crystal & symmetry & functional & Hill-averaged shear modulus GH [GPa] & Young's modulus (Voigt–Reuss–Hill average) [GPa] & elastic constant C11 [GPa] & elastic constant C12 [GPa] & elastic constant C13 [GPa] & elastic constant C33 [GPa] \\
\hline
BaIrNiGa & R3m & MACE-MPA-0 (machine-learned potential) & 17.14 & 47.70 & 154.6 & 92.04 & 23.01 & 108.8 \\